First-principles data

According to DFT-HSE06, trigonal CHPO (space group #156) has a calculated band-gap energy of 4.31 eV.
At the r2SCAN+rVV10 level, monoclinic SiPO5H (space group #15) shows a calculated band-gap energy of 6.63 eV.
According to DFT-HSE06, orthorhombic lanthanum orthoantimonate (space group #36) has a calculated band-gap energy of 4.10 eV.
At the r2SCAN+rVV10 level, monoclinic PdHg2Rb2Br8 (space group #12) shows a calculated band-gap energy of 1.64 eV.
At the DD-r2SCANH with spin-orbit coupling level, tetragonal CdCs2F4 (space group #139) shows a calculated band-gap energy of 9.10 eV.
According to DD-r2SCANH with spin-orbit coupling, triclinic ordered Cd0.5Zn0.5S2C2N2 (space group #2) has a calculated band-gap energy of 5.65 eV.
At the HSE06+D3 level, orthorhombic bismuth sulfobromide (space group #59) shows a calculated band-gap energy of 2.09 eV. Measurements on BiSBr (Pnma) find an optical gap of 1.96 eV (optical absorption).
At the DFT-HSE06 level, hexagonal BiCaNa (space group #194) shows a calculated band-gap energy of 0.00 eV.
At the DFT-HSE06 level, cubic InScF6 (space group #225) shows a calculated band-gap energy of 8.33 eV.
At the r2SCAN+rVV10 level, hexagonal Ba2AsCl (space group #194) shows a calculated band-gap energy of 1.33 eV.
According to DD-r2SCANH with spin-orbit coupling, tetragonal InLiGeS4 (space group #82) has a calculated band-gap energy of 4.44 eV.
According to DFT-r2SCAN, orthorhombic Cd8Ag5Pd3 (space group #25) has a calculated band-gap energy of 0.00 eV.
At the DFT-HSE06 level, trigonal Sn2ZrO6 (space group #162) shows a calculated band-gap energy of 5.02 eV.
At the DFT-HSE06 level, tetragonal Bi4SiO16C4 (space group #122) shows a calculated band-gap energy of 5.49 eV.
According to DFT-r2SCAN, tetragonal TiCaSrO4 (space group #107) has a calculated band-gap energy of 2.39 eV.
At the r2SCAN+rVV10 level, trigonal SnMgGeTe3 (space group #156) shows a calculated band-gap energy of 0.11 eV.
According to DFT-HSE06, rhombohedral cesium hexachloroantimonate (space group #148) has a calculated band-gap energy of 3.35 eV.
According to GW (G0W0@r2SCAN), tetragonal MgNaSb (space group #129) has a calculated band-gap energy of 2.05 eV.
At the DFT-HSE06 level, orthorhombic ordered Sn2.5Si0.5O6P (space group #45) shows a calculated band-gap energy of 4.30 eV.
At the DD-r2SCANH with spin-orbit coupling level, tetragonal Ga2NiSe4 (space group #87) shows a calculated band-gap energy of 2.16 eV.
At the DFT-HSE06 level, tetragonal La3O4Br (space group #123) shows a calculated band-gap energy of 3.92 eV.
According to DD-r2SCANH with spin-orbit coupling, monoclinic InTlCs2Cl6 (space group #14) has a calculated band-gap energy of 4.78 eV.
At the DFT-PBE level, cubic Pd3NaH (space group #221) shows a calculated band-gap energy of 0.00 eV.
At the DFT-HSE06 level, tetragonal ZrBa2Se4 (space group #139) shows a calculated band-gap energy of 0.90 eV.